Simulation summary

- CH3O adsorbed on the (10-15) face of ruthenium with an existing adlayer of 1.8 acac/nm², 1.69 nm² cell, acac: acetylacetonate: rev-vdW-DF2 (remark: this method missed its lab check on clean surfaces; the clean surface's cell may differ in width) change in adsorption energy from the clean surface (positive if weaker) -0.25 eV
- CH3CH2I adsorbed on Ir(111) precovered with 2.5 Me-amd per nm², 1.61 nm² cell, Me-amd: N,N'-dimethylacetamidinate: r2SCAN+rVV10//rev-vdW-DF2 (remark: the same calculation in rev-vdW-DF2 missed its lab check on clean surfaces; the clean surface's cell may differ in width) change in adsorption energy from the clean surface (positive if weaker) 0.51 eV
- SiH3CH3 adsorbed on Si-terminated MnP-type RhSi(011) (axes b < a < c) precovered with 4.4 CH2CHCH2 per nm², slab cell with a surface area of 1.58 nm²: RPBE//rev-vdW-DF2 (remark: the same calculation in rev-vdW-DF2 missed its lab check on clean surfaces; it binds differently on the clean surface) change in adsorption energy from the clean surface (positive if weaker) -0.01 eV
- CH3CHOH adsorbed on F-precovered Rh(111) with 9.9 F atoms per nm², slab cell with a surface area of 1.01 nm²: r2SCAN+rVV10//rev-vdW-DF2 (remark: the same calculation in rev-vdW-DF2 missed its lab check on clean surfaces; includes a transfer of charge that depends on the cell, and is probably overstated; the slab's lower magnetic state isn't used; it binds differently on the clean surface) change in adsorption energy from the clean surface (positive if weaker) -1.08 eV